Hf-site In near the a-HfO$_{2}$/a-InGaZn$_{4}$O$_{7}$ interface, site in the amorphous HfO$_{2}$ film, 2.0 Å off interface 2, CN = 8 (O)
functional: HISS
remark: one site in one model; includes a wider rearrangement of the stack; involves a charge at which the stack's own anions bond to each other; not converged with the cell's size; the same calculation in HSE06 missed its lab check
(+1/0) charge transition level above the VBM of amorphous InGaZn$_{4}$O$_{7}$: 1.35 eV

Cd-substituted SiGe (F-43m, Si-site dopant fraction 6.25%, dopant concentration 1.5×10²¹ cm⁻³), ordered alloy, periodically repeated neutral dopants, lattice constants fixed at the undoped r2SCAN values, no SOC
functional: DFT-r2SCAN
remark: the same calculation in HSE06 missed its lab check
calculated doped-minus-undoped band gap difference using the host-like band edges: -0.346 eV

bare aluminum (111) substrate, band of the symmetric C-H stretch of CH3 bonded to N (2 modes per cell) at the reacting site before the step SiMe3* → SiMe2* + Me* (earlier: SiMe3(NMe2) dissociates at its bond to NMe2), A$_{cell}$ = 1.1 nm²
functional: rev-vdW-DF2
mean bond distance of the stretching bonds: 1.106 angstrom

breakdown of Hf(HCl)(NH$_{2}$)Cl$_{2}$ already adsorbed on Hf/N-terminated HfN(100) into Hf(NH$_{2}$)Cl$_{2}$* and HCl*
functional: harmonic transition-state theory on rev-vdW-DF2
remark: this method missed its lab check on barriers; freeing the products takes more than this barrier; a reactant or product has no intact minimum; further bonds break past the saddle
log10 k$_{f}$(200 °C) in s⁻¹: 9.9
log10 k$_{f}$(300 °C) in s⁻¹: 10.3
log10 k$_{f}$(400 °C) in s⁻¹: 10.6

the gas-phase ion-pair formation e⁻ + Sb(tBu)Cl2 → SbCl2⁻ + tBu⁺ + e⁻
functional: CCSD(T)//ωB97X-D3(BJ)
remark: not checked against measurements; a ground state's spin is unsure
0 K thermochemical limit for the reaction: 7.23 eV

gas-phase protolysis Ni(CH2CHCH2)Cp + CH3CH2OH → Ni(CH2CHCH2)(CH3CH2O) + CpH
functional: ωB97X-D3(BJ)
entropy of reaction at 298 K and 1 bar: 15.7 J/(mol K)
change in zero-point energy on reaction: -3.1 kJ mol⁻¹

abstraction reaction SiH$_{3}$N(CH$_{3}$)$_{2}$ + F → SiH$_{2}$N(CH$_{3}$)$_{2}$ + HF in the gas phase
functional: PBE0-D3(BJ)//ωB97X-D3(BJ)
ΔH$_{rxn}$ at 298 K: -196.7 kJ mol⁻¹

elementary step CH$_{3}$CHCH$_{2}$* + * → CH$_{2}$CHCH$_{2}$* + H* on Rh(100)
functional: rev-vdW-DF2
transition-state C–H bond length for the bond being broken: 1.38 angstrom
ν‡ (magnitude of the imaginary frequency, fixed slab): 530 cm⁻¹
q$_{ads}$(TS), net Bader charge: -0.03 e
zero-point vibrational energy correction to the forward reaction barrier: -0.10 eV

InSb (F-43m) with Ge on 6.25% of the Sb sites (9.0×10²⁰ cm⁻³), periodic array of neutral dopants, at the undoped r2SCAN+rVV10 lattice, site symmetry -43m
functional: DFT-r2SCAN
remark: not checked against measurements
average Ge nearest-neighbor distance: 2.635 angstrom
magnitude of the Ge off-centring from the lattice site: 0.00 angstrom
average distance from the original host atom to its nearest neighbors before substitution: 2.824 angstrom

the reaction CH3OH* → CH3O* + H* on Ir(111) precovered with 3.1 acac per nm², 1.61 nm² cell, acac: acetylacetonate
functional: optB88-vdW//rev-vdW-DF2
remark: the same calculation in rev-vdW-DF2 missed its lab check on clean surfaces' barriers; the layer has a lower arrangement that the search missed; the layer rearranges into a higher form than its reference, and a lower one may exist; the search may have missed a lower arrangement of the layer
activation energy from the adsorbed reactant: 0.98 eV
TS energy vs. gas-phase reactant: 0.47 eV

pristine Si$_{0.5}$Ge$_{0.5}$(100) with buckled dimers in a p(2×2) arrangement, F atom (in F5W; bonded to W; F-W 1.86 Å) of reacted WF6 (split into F5W (on Ge and Si) and F (on Si)), surface coverage 0.82 nm⁻²
functional: r2SCAN ΔSCF on r2SCAN+rVV10 geometries
remark: not checked against measurements; one random arrangement of the alloy; other products may be lower
initial-state contribution to the F 1s core-level shift relative to F bonded to W in gas-phase WF$_{6}$: -1.28 eV

initially clean ZrN(100) after adsorption of 19.1 S atoms per nm², A = 0.84 nm² per surface cell
functional: rev-vdW-DF2//r2SCAN+rVV10
remark: a rebuilt layer, which a real surface needn't reach; the slab may be too thin
Φ: 6.17 eV
Δφ vs. the unmodified surface: 3.44 eV